Compound & Space group & Case & Method & Result \\
\hline
BaCu2Se2 & Pnma & - & r²SCAN & median energy of optical transitions 4.291 eV \\
monoclinic TeSe3O8 & Pm, monoclinic & - & r²SCAN+rVV10 & median energy of optical transitions 7.060 eV \\
orthorhombic N & C2221, orthorhombic & at 0.5 gigapascals & MS1 & median energy of optical transitions 12.35 eV \\
Rb2KNb3O9 & P3m1 & - & r²SCAN & median energy of optical transitions 6.843 eV \\
gurimite (Ba3V2O8) & - & - & LAK & median energy of optical transitions 7.961 eV \\
orthorhombic Al4CO4 & Cmc21, orthorhombic & [100] axis strained uniaxially by -1% & GGA-PBEsol & median energy of optical transitions 8.814 eV; strain-induced change in total energy 0.858 meV/atom; stress along the uniaxial loading direction (positive for tension) -2.119 GPa \\
tetragonal MgCu2GeSe4 & I-4, tetragonal & - & SOGGA & median energy of optical transitions 2.978 eV \\
tetragonal Cu2HgSiS4 & I-42m, tetragonal & - & AK13 & median energy of optical transitions 4.862 eV \\